Simulation summary

Task: estimate the DFT (r2SCAN) result for Cd5 S3 Se3 Zn1 in P3m1 (+0.5% biaxial strain in the (0001) plane).
Answer: strain along the (0001) plane normal -0.434 %

Task: estimate the DFT (PBE) result for C4 Co11 Nd1 Tm2 in P6/mmm.
Answer: formation energy from the elements -0.15 eV per atom

Q: What does DFT (PBEsol) give for Pt2Pd2GeSi3 in Pm (-0.8% biaxial strain in the (001) plane)?
A: The largest Ge–ligand distance in the first coordination shell is 2.857 Å and the strain along the (001) plane normal is 0.917 %.

Q: What does DFT (PBEsol) give for Hf1 O5 Sc2 in Cmc21 (-1.2% uniaxial strain along [100]) (remark: doubtful)?
A: The hole eff. mass (directional harmonic avg.) is 1.196 m₀.